| Crystal | Symmetry | Functional | Compression modulus [GPa] |
|---|---|---|---|
| hexagonal ScTi<sub>2</sub>GeN<sub>2</sub> | P6<sub>3</sub>/mmc | r²SCAN | 192 |
| Rb2ZnO2 | Ibam | r2SCAN+rVV10 | 48 |
| monoclinic Sm<sub>2</sub>MnRhO<sub>6</sub> | P2<sub>1</sub>/c | r²SCAN | 182 |
| MnGa(PO4)2 | P-1 | r2SCAN+U | 109 |
| V5S8 | P2/m | r²SCAN | 41 |
| Nb5NiGe3 | P63/mcm | r²SCAN | 193 |
| cubic Ba<sub>8</sub>HfIr<sub>4</sub>Ta<sub>3</sub>O<sub>24</sub> | Pm-3m | r²SCAN | 187 |
| orthorhombic TiMnSi<sub>2</sub> | Pbam | r²SCAN | 156 |
| rhombohedral Na<sub>2</sub>AlO<sub>2</sub> | R-3m | r²SCAN | 77 |
| monoclinic LiCu<sub>3</sub>MgSi<sub>2</sub>S<sub>7</sub> | Cc | r²SCAN | 68 |
| tetragonal Sr<sub>11</sub>Ge<sub>4</sub>N<sub>6</sub> | P4/nbm | r²SCAN | 47 |
| orthorhombic Ti<sub>3</sub>CuAu<sub>2</sub> | Pmma | PBEsol | 153 |